Simulation summary

compound	case	functional	remark	E_FS relative to neutral DB + HF(g) [eV]
Ga dangling bond back-bonded to three N atoms near the interface of SiO2 on the polar faces of Al0.25Ga0.75N	0.6 Å into the Al0.25Ga0.75N from interface 1, the metal face, (0001), of Al0.25Ga0.75N against SiO2, total charge 0, reaction: among the atoms of Ga• + HF, a step that breaks F-H and forms Al-F and O-H	r2SCAN+rVV10	one path at one site in one model; an end point may not be fully relaxed; the path dips below its end; not checked against measurements	-1.86